## bare TiN(100) surface, reaction MoO2Cl2 → MoO2Cl* + Cl* at a full inhibitor layer of acetylacetone (enol) (bound by Hacac → C5H7O2* + ½ H2; 3.4 per nm²), less one molecule per cell,, simulation cell cross-section 1.78 nm²
r2SCAN+rVV10 results
remark: its electronic state is in doubt
r‡(Mo–Cl) for the reacting atoms: 3.20 Å
r‡(Mo–Ti) for the reacting atoms: 2.57 Å
r‡(Cl–Ti) for the reacting atoms: 2.87 Å